Calculated properties

We ran r2SCAN meta-GGA on the (Si$_\text{Ga}$–N$_\text{O}$) defect complex in InGaZnO$_{4}$ (space group #10) (Ga and Zn ordered in rows, charge 0, C1 symmetry, local vibrational mode: the 4th highest of 4) and found that its normalized kinetic energy distribution (KED) weight in the mode for a neighboring O atom 1.68 Å away from the defect's Si is 0.44, its fractional contribution of the defect's silicon atom to the kinetic energy of the mode is 0.30, its normalized kinetic energy distribution (KED) weight in the mode for a neighboring O atom 1.69 Å away from the defect's Si is 0.09, its normalized kinetic energy distribution (KED) weight in the mode for a neighboring O atom 1.66 Å away from the defect's Si is 0.05 and its fractional contribution of the defect's nitrogen atom to the kinetic energy of the mode is 0.03.